Calculated properties

Sb2SeO6 (space group Ccce) by MACE-MPA-0 (machine-learned potential) -> energy of formation -1.07 eV per atom
ZrPdAuIn (space group F-43m), +2% biaxial strain in the (111) plane by DFT-r2SCAN -> lattice constant a 6.733 Å, density 11.10 g/cm³, mean distance to the nearest neighbour 2.837 Å, shortest distance from Zr to its first shell of neighbours 2.839 Å, longest distance from Zr to its first shell of neighbours 2.940 Å, strain normal to the (111) plane -1.573 %